First-principles data

DFT (PBE) gives ordered Hf0.5Ti0.5N (space group P4/mmm) (+3.6% shear strain between [100] and [001]) a density of states within about 0.2 eV of the Fermi level of 0.416 states/eV per atom, a mean Fermi velocity of 7.211 10⁵ m/s, an energy relative to the unstrained cell of 5.916 meV/atom and a shear stress of 4.838 GPa.

DFT (PBEsol) predicts that Si2CGe (space group Pm) (+2.4% uniaxial strain along [001]) has a density of states within about 0.2 eV of the Fermi level of 0.134 states/eV per atom.

revPBE gives K2RuCl3Br3 (space group R3m) (+2% biaxial strain in the (0001) plane) a density of states within about 0.2 eV of the Fermi level of 0.662 states/eV per atom, a spin polarisation near the Fermi level of -99.99 % and a largest spin moment on one atom of 1.445 μB.

PBE+U predicts that Pb2TiMnO6 (space group P4/mmm) has a density of states within about 0.2 eV of the Fermi level of 0.223 states/eV per atom, a spin polarisation near the Fermi level of 55.14 % and a largest spin moment on one atom of 3.348 μB.

PBE+D2 gives VNbCN (space group R3m) a density of states within about 0.2 eV of the Fermi level of 0.435 states/eV per atom and a mean Fermi velocity of 4.500 10⁵ m/s.

PBE+D4 gives Cu2GaAl2 (space group P3m1) a density of states within about 0.2 eV of the Fermi level of 0.311 states/eV per atom.

DFT (PBEsol) predicts that Pt2GeSi (space group P4/mmm) (at 8 GPa) has a density of states within about 0.2 eV of the Fermi level of 0.479 states/eV per atom and a mean Fermi velocity of 6.632 10⁵ m/s.

PBE+D2 predicts that Ni6BSi2 (space group P-62m) (-0.5% biaxial strain in the (0001) plane) has a density of states within about 0.2 eV of the Fermi level of 0.449 states/eV per atom.

PW91 predicts that TaMoN2 (space group Pmm2) has a density of states within about 0.2 eV of the Fermi level of 0.399 states/eV per atom and a mean Fermi velocity of 4.322 10⁵ m/s.

DFT (PBE) predicts that Mn2CoNi (space group P2/m) has a density of states within about 0.2 eV of the Fermi level of 1.589 states/eV per atom and a mean Fermi velocity of 2.558 10⁵ m/s.

rSCAN predicts that Hf2WSiC4 (space group P3m1) has a density of states within about 0.2 eV of the Fermi level of 0.360 states/eV per atom.

r2SCAN meta-GGA gives AuIn4 (space group Ccce) (+3% shear strain between [001] and [010]) a density of states within about 0.2 eV of the Fermi level of 0.375 states/eV per atom, an energy relative to the unstrained cell of 0.255 meV/atom and a shear stress of 0.223 GPa.